DFT results

GaN (gallium nitride), Cd–Mg complex (Cd_Ga–Mg_Ga), charge 0, spin 1, about Cs symmetry, nucleus: Ga with 4 N at 1.90 to 1.95 Å, 3.98 Å from the atom with the most spin, mean of 2 alike by r²SCAN on HSE06 geometries -> ⁶⁹Ga quadrupole coupling constant 13.3 MHz, Voronoi atomic spin population ρ -0.004 electrons
beta-Ga2O3 (C2/m), C on O's site next to interstitial Li, charge 0, spin 1/2, on the O site with 4 Ga at a mean 2.01 Å, about C1 symmetry, nucleus: Ga with 3 O at 1.82 to 1.94 Å, 1 C at 1.92 Å and 1 Li at 2.33 Å, 1.92 Å from the atom with the most spin by DD-PBE0 on HSE06 geometries (remark: this charge is never the stable one; the sign means little, as η is near 1) -> ⁶⁹Ga quadrupole coupling constant 39.1 MHz